Formula; Space group; System; Method; Remark; Result
dissociative electron attachment to gas-phase Mo(CO)(PF3) forming PF3⁻ and Mo(CO); -; -; PBE0-D3(BJ)//ωB97X-D3(BJ); "not checked against measurements; a ground state's spin is unsure"; thermochemical threshold at 0 K 1.77 eV
W; Im-3m; in biaxial tension in (110), equal strains in the plane, free along its normal; r2SCAN; -; "length of the most stretched W–W bond at 0% biaxial strain 2.743 Å; length of the most stretched W–W bond at 0.8% biaxial strain 2.765 Å; length of the most stretched W–W bond at 2% biaxial strain 2.797 Å; length of the most stretched W–W bond at 4% biaxial strain 2.852 Å; length of the most stretched W–W bond at 6% biaxial strain 2.907 Å; length of the most stretched W–W bond at 8% biaxial strain 2.962 Å"
a-InGaO (In:Ga = 1:1); -; "In atom (with a share of the trapped electrons; neighbours O at 2.14, 2.20, 2.31, 2.52 and 2.54 Å; nearest metal In at 3.04 Å; 2.67 Å from the defect) at interstitial H (charge -1; as a hydroxyl; nearest metals In at 2.4 Å, Ga at 2.5 Å, In at 2.5 Å, In at 2.7 Å and Ga at 3.0 Å)"; r2SCAN; "such values missed their lab check, which had only other elements; a learned potential made the glass; metals trap two of the electrons, and in HSE06 such forms are almost never as stable as charge +1; includes a lasting rearrangement of the glass; the sign means little, as η is near 1"; "¹¹⁵In NMR quadrupolar coupling parameter C_Q 289 MHz; electric field gradient asymmetry parameter 1"
bare β-Si3N4(0001); -; Si atom (bonded to 4 Cl, and to N of the surface) of intact adsorbed SiCl4, coverage 0.67 per nm²; HSE06 ΔSCF on r2SCAN+rVV10 geometries; "not checked against measurements; the surface is metastable, as it has a lower form; at best metastable, as a reacted form is lower; less sure, as electrons probably drifted into a level that the hole pulls down"; EB(Si 2p3/2) − EB(Si 2p3/2 of Si bonded to 4 Cl in gas-phase SiCl4) -0.13 eV
wurtzite GaN with 16.7% Sc on the cation sublattice; -; (0001) growth plane, 0% biaxial strain, one quasi-random Ga40Sc8N48 simulation cell, free of domain walls; LDA; not checked against measurements; "piezoelectric stress coefficient e33 1.24 C/m²; piezoelectric stress coefficient e31 -0.52 C/m²; piezoelectric stress coefficient e15 -0.31 C/m²; effective e31 of a clamped film -1.00 C/m²"
silicon (001)-2x1 passivated with chlorine except at the sites involved; -; reaction H2O(g) → OH* + H* (dissociative adsorption) at the two atoms of one dimer (bare Si and bare Si), slab area 2.36 nm² per cell; HSE06-D3(BJ)//r2SCAN+rVV10 with a CCSD(T) cluster correction; not checked against measurements; "reactant adsorption energy (negative if bound) -1.11 eV; reaction energy ΔEr with respect to the isolated reactants -2.85 eV"
3C-SiC; F-43m; Se on C's site, charge +1, 1 unpaired electron; PBEsol; -; Se self-force constant (same in all directions) 20.1 eV/Å²
gas-phase reaction Ru(C6H6) + Si(NH2)4 → RuH(NHSi(NH2)3)(C6H6); -; "second reactant: a molecular model of an amino group; surface modeled: silicon nitride"; ωB97M-V//ωB97X-D3(BJ) (ωB97X-V for some structures); "not checked against measurements; another of the model's groups binds in the highest saddle, which may lie too low"; activation enthalpy at 298 K relative to the separated reactants on the singlet surface -76.1 kJ mol⁻¹
SiH(SiH3)2-SiH3 in water; -; prior to attack on the bond marked by the dash; ωB97M-V/SMD//B3LYP-D4; -; "Wiberg bond index of the Si–Si bond to the leaving group 1; intrinsic atomic orbital partial charge on the central silicon atom 0.00 e; q_IAO(leaving Si) 0.41 e; HOMO eigenvalue -9.767 eV; LUMO level (possibly a diffuse orbital) 1.078 eV"
aqueous [La(HO2)(OH)(H2O)6]⁺; -; "capped square antiprismatic, singlet, ligand bound by 1 O and 1 OH, protonated at coordinated O; ligand, in any protonation state: peroxide"; B3LYP-D4/C-PCM with 12 explicit outer waters; -; "dav(La–O_ligand) 2.467 Å; mean bond length from La to the ligand's OH 2.691 Å; average lanthanum–hydroxide bond distance 2.487 Å; average La–OH₂ bond length 2.722 Å; number of solute–H···OH₂ hydrogen bonds to the outer waters 12; total number of HBs accepted from the outer solvating waters 8"
bare Ge(001)-2×1 surface; -; reaction PH3(g) → PH2* + H* (dissociative adsorption) at the two atoms of one dimer (bare Ge and bare Ge), periodic surface cell, 2.56 nm²; r2SCAN+rVV10; -; "zero-point energy correction to the activation energy from the adsorbed state -0.11 eV; ZPE correction to the apparent activation barrier, measured from the separated reactants -0.02 eV; ZPE contribution to the adsorption energy of the precursor state before reaction 0.08 eV; change in zero-point energy from the separated reactants to the product 0.04 eV"
Hf0.5Zr0.5O2 (Pca2₁) doped with Ti at 6.25% of the cation sublattice; -; biaxially strained (-1%) (001) film, single Hf15Zr15Ti2O64 SQS, coherent polarization reversal by exchange of the polar and nonpolar spacer layers; PBEsol; not checked against measurements; "energy barrier to polarisation reversal, ΔEb 61.0 meV per formula unit; relative energy of the reversed state (initial state = 0, dopants not redistributed) 0.0 meV per formula unit; ½ΔP on switching, c-axis component 58.2 μC/cm²"
the reaction Ru(Me-amd)2(CO)* → Ru(Me-amd)2* + CO* on Ru/Si-terminated CsCl-type RuSi(110); -; Me-amd: N,N'-dimethylacetamidinate; optB88-vdW//rev-vdW-DF2; this method puts whole depositions too far uphill; ΔE_rxn (species adsorbed separately) -0.22 eV
AlAs; -; germanium-for-aluminum substitution (Ge_Al), growth conditions chosen to minimise the dopant's formation energy, chemical potentials of -0.05 eV (Ge) and -1.18 eV (Al) referenced to the elements; r2SCAN with HSE06 band edges; not checked against measurements; "formation energy at the VBM for charge state +1 -0.71 eV; formation energy at the VBM for charge state -1 3.26 eV; defect formation energy at mid-gap 0.33 eV"
amorphous InGaZnO4 surface at a coverage of 6.9 OH per nm²; -; "surface Ga atom (bonded to 4 O, and to O of the adsorbate; 2.6 Å below the adsorbate-free surface's top heavy atom) beside intact adsorbed H2O, adsorbed at a surface density of 0.86 × 10¹⁴ per cm²"; PBEsol ΔSCF on r2SCAN+rVV10 geometries; "its lab check passed, but had no case like this; one small patch, and a learned potential made the glass; the surface is metastable, as it has a lower form; its calibration, in a metal, may not carry over"; binding energy Eb of the gallium 2p3/2 level with respect to the vacuum level of the surface without adsorbates (calibrated to one measured line) 1121.99 eV
SrRuO3/t-KNbO3 (P4mm)/SrRuO3 (001) junction with RuO2-terminated electrodes at zero bias (short circuit); -; 17 cation planes thick, ending in KO, cubic perovskite SrRuO3 strained to fit the film, abrupt single-domain model, planes counted from the interface that the polarization points away from; r2SCAN+rVV10; not checked against measurements; "electronic density of states D(EF) in cation layer 1 0.019 per eV per cation; electronic density of states D(EF) in cation layer 2 0.038 per eV per cation; electronic density of states D(EF) in cation layer 3 0.0014 per eV per cation; electronic density of states D(EF) in cation layer 4 0.0022 per eV per cation; electronic density of states D(EF) in cation layer 5 4.3e-05 per eV per cation; electronic density of states D(EF) in cation layer 6 0.00016 per eV per cation"